r2SCAN+rVV10 predicts that Ta3W4GeSi13(110) (I4mm) has a work function φ of 4.27 eV.
r2SCAN+rVV10 predicts that Ca2Y3Te4F2 (P-3m1) has an optical transmission window width above the lowest-energy plasmon of 0.44 eV, a width of the spectral range with hyperbolic behavior of 0.39 eV, a C* of 19, a L* of 36, a CIELAB a* of 14 and a color coordinate b* of -12.